Simulation summary

diamond cubic Si (space group #227), W interstitial, charge +1, spin 1/2, about C3v symmetry, nucleus: Si with 4 Si at 2.34 to 2.47 Å and 1 W at 2.44 Å, 2.44 Å from the atom with the most spin, mean of 3 alike | DD-PBE0 on HSE06 geometries (remark: sensitive to the k-mesh) | spin-up minus spin-down electron count in the atom's Voronoi cell: 0.026 electrons
4H-SiC (space group P63mc), B on Si's site, 4H polytype, charge 0, spin 1/2, on the hexagonal site of Si, about Cs symmetry, nucleus: C with 1 B at 1.66 Å and 3 Si at 1.90 to 1.92 Å, 3.14 Å from the atom with the most spin | r2SCAN on HSE06 geometries | spin-up minus spin-down electron count in the atom's Voronoi cell: 0.035 electrons